Calculated properties

With hybrid DFT (HSE06), we obtain for an O atom (bonded to 2 Si at 1.63 to 1.65 Å with an angle of 146°; 0.3 Å into the amorphous SiO2 from the interface) in a stack of amorphous SiO2 on rutile SnO2(101) (remark: one small model of the interface) a net charge on O from ground-state IAO population analysis of -0.93 e.
With RPBE//r²SCAN+rVV10, we obtain for a neutral N atom on C's site in H-terminated 4H-SiC(0001) (periodic surface cell, 0.98 nm²) (remark: r2SCAN+rVV10 missed its lab check) a segregation energy from the 6th to the 2nd atomic layer, negative if favorable of -0.07 eV and a fourth-layer segregation energy, referenced to the sixth layer, negative if favourable of 0.07 eV.
With HSE06-D3//r²SCAN+rVV10, we obtain for iPrOH adsorbed on Si0.5Ge0.5(100)-(2×1), with one Cl on each dimer atom (molecular adsorption, coverage 0.82 nm⁻²) (remark: not checked against measurements; one random arrangement of the alloy) an electronic adsorption energy ΔE_ads, exothermic negative of -0.27 eV.
With r²SCAN molecular dynamics, we obtain for the recoil ejection of O from the surface of bare anatase TiO2(101) (single recoil event of 10.32 eV, O knocked outward at 0° to the surface normal, starting 0.64 Å below the highest atom, 3 O-Ti bonds to the substrate, 1.16 nm² supercell at 0 K) an O rise (t = 4.89 fs) of 0.54 angstrom, an O rise (t = 10.25 fs) of 1.07 angstrom, an O rise (t = 15.62 fs) of 1.51 angstrom, an O rise (t = 23.82 fs) of 2.04 angstrom, an O rise (t = 33.96 fs) of 2.57 angstrom and an O rise (t = 44.33 fs) of 3.01 angstrom.